Computed values

formula; symmetry; case; functional; remark; specific surface energy [J/m^2]
Ti4CO5(100) surface; C2/m, no. 12; film 12.2 angstroms in thickness; OFR2; doubtful: it includes the strain energy of another functional's geometry; 0.80
Rh-Sn compound Rh3Sn; Pm-3m, no. 221; (111) facet, film 9.0 angstroms in thickness; HSE06; doubtful: it includes the strain energy of another functional's geometry; 1.43
Ba-Sr-Pd compound Ba3Sr2Pd; Immm, no. 71; (100) facet, film 8.7 angstroms in thickness; r2SCAN+SOC; doubtful: it includes the strain energy of another functional's geometry; 0.44
Ti-Rh-Pt compound Ti5Rh4Pt; P4/mmm, no. 123; (110) facet, film 6.1 angstroms in thickness; r2SCAN; -; 2.05
barium iron hydride (BaFe2H6); P6/mmm, no. 191; (10-11) facet, film 12.3 angstroms in thickness; PET-OMat-S (machine-learned potential); -; 0.55
iron rhodium silicide (FeRh4Si2); R-3m, no. 166; (0001) facet, film 19.9 angstroms in thickness; SOGGA; doubtful: it includes the strain energy of another functional's geometry; 2.09
sodium silver indium telluride (NaAgIn2Te4); I-42m, no. 121; (100) facet, film 6.4 angstroms in thickness; PBEsol; -; 0.50
Ti2BN; Cmcm; (100) surface, 4.7 Å film; SevenNet-l3i5 (machine-learned potential); -; 2.80
Ta2Pt; I4/mmm; (110) surface, 9.9 Å film; PET-OMAD-S (machine-learned potential); -; 2.85
Fe4Pd3Ni; C2/m; (010) surface, 5.4 Å film; SevenNet-0 (machine-learned potential); -; 2.00
nickel boride (NiB); Pnma, no. 62; (010) facet, film 8.9 angstroms in thickness; PBEsol; -; 2.79
Nb3SiN; Cmcm; (110) surface, 9.4 Å film; optB88-vdW; doubtful: it includes the strain energy of another functional's geometry; 2.51